DFT results

Y2AsBr2 (P63/mmc); Meep, on r²SCAN; wire-grid extinction ratio at 193 nm: 33.4 dB; wire-grid transmittance at 193 nm: 27 %
orthorhombic ThPo4Te (Cmcm, no. 63); r²SCAN+D4; density: 7.95 g/cm³; energy above competing phases: 69 meV/atom; states at Fermi level: 0.01 per eV per atom
orthorhombic TaAg2RbTe4 (Pna2_1, no. 33); r2SCAN meta-GGA; bulk modulus: 13 GPa
K2InAlSn4 (Cc), temperature: 300; r²SCAN+rVV10; lattice thermal conductivity in its best direction at 300 K by the Boltzmann equation in r2SCAN: 1.23 W/(m K); mean lattice thermal conductivity with one isotope of each element at 300 K by the Boltzmann equation in r2SCAN: 1.12 W/(m K); share of the heat-carrying phonons' scattering that is by four-phonon collisions at 300 K by the Boltzmann equation in r2SCAN: 11.1 %; free path beyond which half of the heat is carried at 300 K by the Boltzmann equation in r2SCAN: 56.7 nm; lattice thermal conductivity along a at 300 K by the Boltzmann equation in r2SCAN: 1.22 W/(m K); lattice thermal conductivity along b at 300 K by the Boltzmann equation in r2SCAN: 1.08 W/(m K)
rhombohedral BeZnTe2 (R3m, no. 160); HSE06 hybrid DFT; calculated band gap: 2.61 eV
Ba6Ga2O (P21/c); r2SCAN meta-GGA; density: 4.67 g/cm³; energy above competing phases: 21 meV/atom; cohesive energy: 3.13 eV/atom; states at Fermi level: 0.76 per eV per atom
orthorhombic InYLuSbO7 (Imma, no. 74); r2SCAN meta-GGA; calculated band gap: 2.96 eV
orthorhombic potassium dichloroiodate (Pnma, no. 62); an optimally tuned hybrid (PBE-based); tuned share of exact exchange at short range: 47.3 %; spread of the Wannier function that it's tuned on: 5.50 Å²
orthorhombic GaCu32Li16Ge3Si12 (Fmmm, no. 69); r2SCAN meta-GGA; density: 6.10 g/cm³; energy above competing phases: 27 meV/atom; cohesive energy: 3.65 eV/atom; states at Fermi level: 0.23 per eV per atom
tetragonal Cd4Mg2Ba (I4/mmm, no. 139); r2SCAN meta-GGA; volume: 25.2 Å³ per atom
tetragonal trifluorosulfonium tetrafluoroborate (I-42m, no. 121); r²SCANh; calculated least direct gap: 7.52 eV; density: 1.59 g/cm³; energy above competing phases: 7 meV/atom
Ag2Hg (Immm), (010) surface; r2SCAN meta-GGA; work function: 4.33 eV
tetragonal niobium dioxide (I4_1/amd, no. 141); r²SCAN+rVV10; energy of formation: -2.78 eV per atom [measured: Nb2O4 (I41/a): formation enthalpy -387.8 kcal/mol (298 K)]
rhombohedral Mn5Ba6O15 (R32, no. 155), temperature: 300; Boltzmann equation in r²SCAN+U; mean width of the phonons, as a share of their frequency, at 300 K by the Boltzmann equation in r2SCAN+U: 2.60 %; share of the lattice thermal conductivity that is tunnelling between modes at 300 K by the Boltzmann equation in r2SCAN+U: 16.00 %
monoclinic Cd5Hg3As4Br4 (P2/m, no. 10); r²SCAN+rVV10; density: 6.40 g/cm³; cohesive energy: 2.12 eV/atom
rhombohedral IrCa3O6 (R-3, no. 148); HSE06 hybrid DFT; calculated band gap: 2.25 eV